crystal & space group & case & functional & remark & result \\
\hline
Co5Al4Ge & P4/mmm & Ni substituting for Co (site 2 of 3), 1 in 20 & GGA-PBEsol & - & average DOS within approximately ±0.4 eV of the Fermi level 0.534 states/eV per atom; spin polarisation in the vicinity of the Fermi level 12.63 %; total spin magnetic moment of the cell 5.668 μB; largest single-site spin moment (m_max) 0.589 μB \\
ZrNbCGe & P-3m1 & neutral germanium on the niobium site, 32 atoms/cell & SCAN & - & average DOS within approximately ±0.4 eV of the Fermi level 0.377 states/eV per atom \\
Sc6Sn2Ge & P31m & neutral tin on the scandium site (12-fold site), 27 atoms/cell & GGA-PBEsol & - & average DOS within approximately ±0.4 eV of the Fermi level 1.101 states/eV per atom \\
ZrCo4Au & F-43m & neutral cobalt on the gold site, 24 atoms/cell & GGA-PBEsol & - & average DOS within approximately ±0.4 eV of the Fermi level 1.301 states/eV per atom; spin polarisation in the vicinity of the Fermi level -66.20 %; total spin magnetic moment of the cell 21.19 μB; largest single-site spin moment (m_max) 1.700 μB \\
Au6AgIn2Sb & Cm & neutral indium-site vacancy (10-fold site), 30 atoms/cell & GGA-PBEsol & - & average DOS within approximately ±0.4 eV of the Fermi level 0.331 states/eV per atom \\
TaNb7N5 & Amm2 & neutral niobium-site vacancy (site 3 of 4), 26 atoms/cell & GGA-PBEsol & - & average DOS within approximately ±0.4 eV of the Fermi level 0.499 states/eV per atom \\
HfTi2Ga2 & P4/mbm & gallium-site mercury, 12.5% Hg doping & HISS & doubtful: the cells may differ in a second way, such as a distortion that only some of them made, so their differences needn't come from the stated change & average DOS within approximately ±0.4 eV of the Fermi level 0.619 states/eV per atom \\
Pd11Au4In9 & Cmmm & - & HSEsol & - & average DOS within approximately ±0.4 eV of the Fermi level 0.287 states/eV per atom \\